r2SCAN meta-GGA gives the neutral Sn vacancy in rhombohedral PbSnS2 (R-3m) (32-atom host supercell) an average outward movement of the atoms coordinating the defect site of 0.192 Å and a largest displacement of a host atom of 0.306 Å.
MACE-MPA-0 (machine-learned potential) gives the neutral Pt vacancy (site 4 of 4) in tetragonal Pt9Zn2Sn (P4/mmm) (24 atoms per supercell, pure elements as reference) a formation enthalpy of 0.90 eV.
HSE06 hybrid DFT predicts that the (100) surface of Pd4Au4Ag (I4/mmm) (8.4 Å film) has a workfunction of 5.18 eV.
DFT-LDA gives a 2D form of monoclinic Bi3SbS2Te4 (Pm) (1L) (remark: doubtful) an electron affinity (EA) of 4.80 eV.
r2SCAN meta-GGA gives the (001) face of tetragonal PtNiSi (P4/nmm) (thickness t = 12.0 Å) a mean density of states in a window of roughly ±0.2 eV centred on EF of 0.238 states/eV per atom.
MS-PBEl gives the (110) face of tetragonal TiW4 (I4/m) (thickness t = 5.0 Å) (remark: doubtful: it includes the strain energy of another functional's geometry) an E_surf of 3.99 J m⁻².
r2SCAN+D3(BJ) gives a 2D form of monoclinic ordered HfS1.5Se0.5 (P21/m) (1L) an electron affinity (EA) of 5.07 eV.
r2SCAN+SOC predicts that the (10-10) surface of Mg3Y3PtSi2 (P-62m) (18.6 Å film) has an E_surf of 1.36 J m⁻².
r2SCAN meta-GGA gives Ni incorporated on the Al sublattice in tetragonal Pt3Al (I4/mcm) (doped with 25% nickel) a mean density of states in a window of roughly ±0.4 eV centred on EF of 0.781 states/eV per atom, a spin polarization near EF of -15.77 % and a largest on-site spin moment of 1.181 μB.
HSE06 hybrid DFT predicts that the (11-20) face of rhombohedral La2ZnCrO6 (R-3) (thickness t = 11.1 Å) has an electron affinity (EA) of 4.26 eV.
DFT (PBEsol) predicts that cubic Ga3FeN4 (P-43m) (remark: not the ground state) has a longitudinal wave velocity of the polycrystalline aggregate of 7.139 km s⁻¹, a shear sound speed (polycrystalline) of 3.832 km s⁻¹ and an elastic Debye temperature θD of 565.8 K.
AM05 gives As incorporated on the Se sublattice in hexagonal KCuSe (P63/mmc) (1 out of 8) (remark: doubtful) a total magnetic moment per cell of 0.313 μB and a largest on-site spin moment of 0.041 μB.
HSE06 hybrid DFT gives Si substituting for O in AgNCO (Cmcm) (8.33% Si) a computed gap between the highest occupied and lowest unoccupied levels of 0.886 eV, a total magnetic moment per cell of 2 μB and a largest on-site spin moment of 0.183 μB.
DFT (PBEsol) gives the (110) face of monoclinic Mn3Co2 (C2/m) (thickness t = 8.8 Å) (remark: doubtful) an E_surf of 3.70 J m⁻².
DFT (PBEsol) predicts that hexagonal TaZn3 (P63/mmc) has a mean atomic volume of 14.5 A^3/atom.
DFT (PBEsol) gives the (100) face of tetragonal ZrCoPt2 (I4/mmm) (thickness t = 5.8 Å) a workfunction of 4.53 eV.
DFT-LDA gives the (001) face of monoclinic Fe4B3 (C2/c) (thickness t = 3.7 Å) a magnetic moment of 1.01 μ_B/atom.
DFT-LDA predicts that P incorporated on the N sublattice (site 6 of 6) in trigonal Sc3GaAl2N6 (P3m1) (1 out of 18) (remark: doubtful: it includes the strain energy of another functional's geometry) has a substitution energy of 2.19 eV.
r2SCAN meta-GGA predicts that P substituting for S (3-fold site) in MgTi4S8 (R-3m) (1 in 32) has a mean density of states in a window of roughly ±0.4 eV centred on EF of 0.434 states/eV per atom.
DFT (PBEsol) gives the (001) face of tetragonal MgBi2O6 (P42/mnm) (thickness t = 4.9 Å) an ionisation energy of 6.61 eV.
DFT (PBEsol) predicts that Se incorporated on the O sublattice (site 2 of 2) in behoite (BeH2O2) (1 out of 16) has a substitution energy of 5.13 eV.
HSE06 hybrid DFT gives the neutral Ti vacancy in orthorhombic PbTi2O5 (Pmmn) (32 atoms per supercell, pure elements as reference) a formation enthalpy of 13.22 eV.
rMS-RPBEl predicts that the (001) face of orthorhombic SrRu2Ge2 (Fddd) (thickness t = 9.7 Å) has a mean density of states in a window of roughly ±0.2 eV centred on EF of 0.485 states/eV per atom.
r2SCAN meta-GGA gives triclinic Os4Sb4TeS3 (P1) (remark: doubtful) an electron effective mass m* of 0.75 m_e.